Simulation summary

Calculations on WMo2AlN4 in P3m1 with PET-OMAD-S (machine-learned potential) yield an elastic constant C44 of 42.81 GPa, a Poisson's ratio (Hill average) of 0.399, a longitudinal speed of sound in a polycrystal of 6.157 km/s, a transverse speed of sound in a polycrystal of 2.524 km/s and an elastic Debye temperature of 378.9 K.
Calculations on AlB2-type CrB2 in P6/mmm (+1.5% biaxial strain in the (11-20) plane) with HSE06 hybrid DFT yield a calculated band gap of 0.00 eV. Experimentally, unstrained CrB2 (P6/mmm) has a band gap of 0 eV (a metal, no gap).
Calculations on ZrTiSe2Te2 in P3m1 (-1% uniaxial strain along [11-20]) with rVV10 yield a volume of 27.0 Å³/atom.
Calculations on MgAu3In2 in P-3m1 with DFT (PBEsol) (remark: doubtful: it relaxed to a cell whose proportions differ from the given one's by over 8%) yield a volume of 18.9 Å³/atom.
With MACE-MPA-0 (machine-learned potential), we obtain for SrNiP in P-6m2 (on the lattice of SrPtP) a lowest optical phonon at the zone centre (negative if imaginary) of 99.25 cm⁻¹.
Calculations on GeAs2Te4 in R-3m (-3.6% uniaxial strain along [1-100], other dimensions held) with rVV10 yield an energy relative to the unstrained cell of 11.29 meV/atom and a uniaxial stress, positive in tension of -3.567 GPa.
With DFT-LDA, we obtain for Ba2AuAs in Fm-3m a lowest optical phonon at the zone centre (negative if imaginary) of 58.67 cm⁻¹.
With vdW-DF2, we obtain for Y4SnN2S in P-6m2 a formation energy of -1.58 eV/atom.